Calculated properties

Compound & Space group & System & Functional & Remark & Result \\
\hline
polar Pca2₁ phase of ZrO2 with 3.12 cat.% Sc and H on 1.56% of anion sites & - & stress-free, one quasi-random Zr31ScO63H cell & HSE06 on r2SCAN+rVV10 geometries & not checked against measurements & theoretical band gap (counting any defect levels) 5.46 eV \\
fluorinated m-HfO2(-111) at a coverage of 18.3 F atoms nm⁻² & - & surface Hf atom (bonded to 3 O and 4 F, and to I of the adsorbate; 2.3 Å below the adsorbate-free surface's top heavy atom) beside intact adsorbed HfI4, coverage 0.76 per nm² & HSE06 ΔSCF on r2SCAN+rVV10 geometries & its lab check passed, but had no case like this; the surface is metastable, as it has a lower form; at best metastable, as a reacted form is lower; a bond of the surface opens; less sure, as electrons probably drifted into a level that the hole pulls down; less sure for a transition metal in a compound & Hf 4f7/2 BE shift from the substrate signal 0.76 eV \\
zincite (ZnO) & - & Na_i defect, charge +1, no free-carrier scattering, 1e20 defects/cm³ & HSE06 (partly with r2SCAN force constants) + T-matrix and Boltzmann transport & the same calculation in r2SCAN missed its lab check on dopants that give free carriers; the defect's scattering is probably a little low; the longest shear waves are probably too slow & average phonon-defect scattering rate at 0.5 THz 0.030 ns⁻¹; average phonon-defect scattering rate at 1 THz 0.43 ns⁻¹ \\
H-covered Si(001)-2×1, strained by +3.0% in its plane & - & neutral Pb atom on Si's site, 2.51 nm² cell & RPBE//r2SCAN+rVV10 & r2SCAN+rVV10 missed its lab check & ΔE_seg (L9 → L1, surface layer), <0 favourable -0.06 eV; E_seg, 9th → 2nd layer (negative if favorable) -0.27 eV; segregation energy from the ninth to the third atomic layer (between the dimer rows), negative if favourable -0.39 eV; E_seg(9→3), site below a dimer row, negative = favourable 0.16 eV; segregation energy from the ninth to the fourth atomic layer (between the dimer rows), negative if favourable -0.26 eV; segregation energy from layer 9 to layer 4 (beneath a dimer row), negative if favorable 0.21 eV \\
OH-terminated α-cristobalite SiO2(101), 4.9 single SiOH/nm² & - & reaction O-SiMe(OMe)2* + O3 → O-Si(OMe)2(OOOMe)* (oxidant's insertion; following O-H* + SiMe(OMe)3 → O-SiMe(OMe)2* + MeOH; the grafted Si is bonded to one O of the surface), 1.63 nm² cell & transition-state theory on rev-vdW-DF2//r2SCAN+rVV10 & not checked against measurements; a spin crossing wasn't calculated; one determinant describes ozone poorly; other bonds change too & log10 of the rate coefficient in s⁻¹ for crossing the barrier out of the adsorbed state at 300 °C 2.8; log10 of the rate coefficient in s⁻¹ for crossing the barrier out of the adsorbed state at 400 °C 4.1 \\
tetragonal (P42/nmc) ZrO2 co-doped with 12.5 at.% La and 6.25 at.% Mo (cation basis) & - & stress-free, one quasi-random Zr26La4Mo2O64 cell & HSE06 on r2SCAN+rVV10 geometries & the same calculation in r2SCAN+rVV10 missed its lab check; the tetragonal cell is distorted, and is tetragonal only on average & E − E_Pca2_1 -35.5 meV per formula unit \\
Ga2O3 with an amorphous structure & - & Ga atom (bonded to 5 O; to 4 O without the defect; 3.24 Å from the defect) at an O vacancy (charge +2; the missing O was bonded to 3 Ga; nearest metals Ga at 1.9 Å, Ga at 2.2 Å, Ga at 2.9 Å, Ga at 3.0 Å and Ga at 3.2 Å) & HSE06 on r2SCAN geometries & such values missed their lab check; a learned potential made the glass; includes a lasting rearrangement of the glass & C_Q(⁷¹Ga) -13.4 MHz \\
wurtzite GaN & - & P_N–v_N, net spin 0 μB at charge +3 and 1 μB at charge +2 & DD-r2SCAN & one charge is never the lowest (negative U); from an extrapolated curve; such barriers missed their lab check, and real ones can be far lower & classical electron trapping barrier from configuration-coordinate potential energy curves, defect charge +3 before capture 1.34 eV \\
a-InGaO (In:Ga = 1:2) & - & O atom (bonded to 1 In and 3 Ga; 3.64 Å from the defect) at an O vacancy (charge +2; the missing O was bonded to 2 Ga; nearest metals Ga at 2.2 Å, Ga at 2.7 Å, Ga at 2.9 Å, In at 3.4 Å and In at 3.5 Å) & r2SCAN & not checked against measurements; a learned potential made the glass; without the cell's charged background, about 0.2 eV higher per unit of positive charge; with the core hole its sign may differ & O 1s XPS binding energy shift (initial-state approximation) referenced to the mean of all O sites in the defect-free film 0.82 eV; O 1s binding energy shift without final-state effects, relative to the same atom in the absence of the defect 0.11 eV \\
the reaction SiCH3* + H* → CH4* + Si* on W(110) & - & - & optB88-vdW//rev-vdW-DF2 & not checked against measurements & reaction energy at infinite separation of the adsorbed species 0.79 eV \\
zircon-type HfSiO4 & - & Sc_Hf defect, charge +1, spin 1, about C1 symmetry, nucleus: Si with 4 O at 1.60 to 1.71 Å, 1.71 Å from the atom with the most spin & PBEsol on HSE06 geometries & a lower, rearranged state exists & net unpaired spin inside the atomic Voronoi polyhedron -0.006 electrons \\
HfZrO4 & Pc & Y on Hf's site next to a vacancy of O, an ordered alloy, in its lowest form at each charge & r2SCAN & not checked against measurements & (+/0) donor level above the valence band 3.06 eV; pressure dependence of the (+1/0) level above EV, d(ET − EV)/dP -6 meV/GPa; pressure dependence of the (+1/0) level depth below EC, d(EC − ET)/dP 19 meV/GPa \\
monoclinic ZrO2 & P21/c & Mo on Zr's site, charge -1, spin 3/2, about C1 symmetry, nucleus: Mo with 6 O at 2.03 to 2.25 Å, part of the defect and with the most spin & HSE06 & transition-metal guests' couplings missed their lab check; the orbital term is left out, and may be large & ⁹⁵Mo Fermi-contact hyperfine constant 93.2 MHz; anisotropic ⁹⁵Mo hyperfine constant b (A∥ = a + 2b) -2.07 MHz \\
CH3CH2OH adsorbed on the Mo(110) surface precovered with 2.7 × 10^14 CH2CHCH2/cm² & - & 1.12 nm² cell & rev-vdW-DF2 & this method missed its lab check on clean surfaces & surface binding energy of the adsorbate, Eb (negative if bound) -0.67 eV; change in adsorption energy relative to the clean surface (positive = weaker binding) 0.25 eV \\
amorphous SiO2 (densified) containing one interstitial Rh atom & - & charge -1, mean over cells' lowest sites & r2SCAN & this method missed its lab check; the glass is a bond-switching model & shortest interatomic distance from Rh 1.98 Å \\
CO2* → CO* + O* on Ir(211) at a CO precoverage of 7.3 nm⁻² & - & 1.09 nm² cell & RPBE//rev-vdW-DF2 & the layer has a lower arrangement that the search missed; the barrier may be too high, as the path starts above the reactants' lowest state; counts from the reactant's rearranged layer & transition-state energy referenced to the vapour-phase reactant 1.62 eV; difference in gas-referenced transition-state energy between the covered and clean surfaces (covered − clean) 1.14 eV \\
a-InZnO (In:Zn = 1:5) & - & Zn atom (bonded to 4 O; 3.25 Å from the defect) at an O vacancy (charge +2; the missing O was bonded to 1 In and 3 Zn; nearest metals Zn at 1.7 Å, Zn at 1.9 Å, Zn at 2.5 Å, In at 2.7 Å and Zn at 3.3 Å) & r2SCAN & not checked against measurements; a learned potential made the glass; includes a lasting rearrangement of the glass; without the cell's charged background, about 0.2 eV higher per unit of positive charge; with the core hole its sign may differ & Zn 1s XPS binding energy shift (initial-state approximation) referenced to the mean of all Zn sites in the defect-free film -0.04 eV; Zn 1s binding energy shift without final-state effects, relative to the same atom in the absence of the defect 0.12 eV \\
hexagonal Ru & P63/mmc & Mo_Ru-H_i pair, 96-site supercell, 3.57 Å apart, sharing 2 host neighbours, H beside 6 Ru & r2SCAN & - & change in relaxation volume upon pair formation -0.1 Å^3; max. displacement of a matrix atom 0.04 Å; net Bader charge of molybdenum 0.83 e; shortest molybdenum-ruthenium distance 2.65 Å; Mo off-site displacement 0.01 Å; net Bader charge of hydrogen -0.20 e \\
substitutional H at a top-layer Si site of the Si-terminated IrSi(011) surface & - & axes b < a < c, H sits at the side of the vacancy, whose formation is included & RPBE on rescaled rev-vdW-DF2 geometries & the same calculation in rev-vdW-DF2 missed its lab check on pure metals & defect formation energy of substitutional H at Si site, referenced to gaseous ½ H2 and elemental solid Si 1.69 eV \\
4H-SiC & - & Cl_C–Ti_Si, 4H polytype, charge +1, spin 1, on the quasi-cubic site of C and the quasi-cubic site of Si, about Cs symmetry, nucleus: Ti with 4 C at 1.96 to 2.38 Å, 1 Cl at 2.41 Å and 1 Si at 2.63 Å, part of the defect and with the most spin & HSE06 & transition-metal guests' couplings missed their lab check; the ground state is unsure; much of the isotropic part may be the PAW potential's error; the orbital term is left out, and may be large & smallest-magnitude principal value of the ⁴⁷Ti hyperfine tensor 11.9 MHz; intermediate-magnitude principal value of the ⁴⁷Ti hyperfine tensor 12.0 MHz; principal titanium-47 hyperfine parameter of greatest magnitude 30.6 MHz; a_iso^core(⁴⁷Ti) 22.2 MHz \\
second intermediate in the aqueous cleavage of the Si-H bond of SiH3-H by water (helped by NH3) & - & 3 further explicit waters, etchant at 1 mol/L, associative path; at this point: with the bond broken and a new group on the center & ωB97M-V/SMD//B3LYP-D4 & - & IAO atomic charge at the Si centre 1.02 e; charge of the departing H atom in the intrinsic atomic orbital basis -0.50 e; Wiberg bond index (WBI) for the new Si-O bond 0.78 \\
amorphous Ga-Zn oxide (Ga:Zn = 2:1) & - & Zn atom (neighbours O at 1.85, 1.90 and 1.95 Å; nearest metal Ga at 2.85 Å; 2.48 Å from the defect) at an O vacancy (charge +2; the missing O was bonded to 2 Ga and 1 Zn; nearest metals Ga at 1.9 Å, Ga at 2.1 Å, Zn at 2.5 Å, Ga at 3.4 Å and Ga at 3.5 Å) & r2SCAN & such values missed their lab check; a learned potential made the glass & QCC C_Q for Zn-67 47.3 MHz; electric field gradient asymmetry parameter 0.66 \\
[TiO(C2H4NO2)2(OH)]⁻(aq) & - & octahedral, singlet, ligand bound by 2 amine N and 2 carboxyl O; ligand, in any protonation state: glycinate & ωB97M-V/SMD//B3LYP-D4 with 12 explicit outer waters & - & intrinsic atomic orbital charge summed over the explicit outer waters -0.40 e \\
gas-phase oxidative addition of CH3OH to IrCl(CO)2 to form IrH(CH3O)Cl(CO)2 & - & - & ωB97X-D3(BJ) & - & entropy change from separated reactants to the transition state on the singlet potential energy surface at 298 K and 1 bar -172.7 J/(mol K); zero-point energy of the singlet transition state relative to the separated reactants -5.0 kJ mol⁻¹ \\